First-principles data

- PtNiCaSi2(100) slab (I4mm), non-spin-polarized: DFT-r2SCAN work function 4.1 eV
- SrRu2Ge2 (I4/mmm), (001) surface: DFT-r2SCAN work function 1.9 eV
- B2 ThTe(100) slab: DFT-r2SCAN work function 4.4 eV
- PtIrSi(001) slab (Pnma): DFT-r2SCAN work function 4.9 eV
- NbSiS (Immm), (011) surface: DFT-PBE work function 4.9 eV
- Pb2AcK(110) slab (Fm-3m): r2SCAN+rVV10 work function 3.3 eV
- Ta2N2Se (P-3m1), (0001) surface: r2SCAN+rVV10 work function 4.8 eV
- LiCa (Pm-3m), (221) surface: r2SCAN+rVV10 work function 2.9 eV
- TiSe2(0001) slab (P-3m1): DFT-PBE work function 5.3 eV
- AuCa(100) slab (Pnma): DFT-PBE work function 2.5 eV
- Pt2Er3(001) slab (I4/mcm): DFT-r2SCAN work function 3.7 eV
- CuBa2Si(100) slab (Cmcm): DFT-r2SCAN work function 2.6 eV
- ZnPdLi(010) slab (Cmmm): DFT-r2SCAN work function 2.7 eV
- Al2Pt2BaLi(01-12) slab (P-3m1): r2SCAN+rVV10 work function 3.5 eV
- Pd2ZnH2 (I4/mmm), (114) surface: DFT-PBE work function 4.5 eV
- NiCuSb2 (P-3m1), (10-10) surface, no spin: DFT-PBE work function 4.5 eV